DFT results

volume diffusion of Ti in BCC W
functional: RPBE
remark: the same calculation in r2SCAN missed its lab check
excess energy of Ti on a substitutional site over the most favorable Ti configuration there: 0.00 eV
ΔE(Ti_W–V_W) vs. the lowest-energy Ti configuration there: 3.23 eV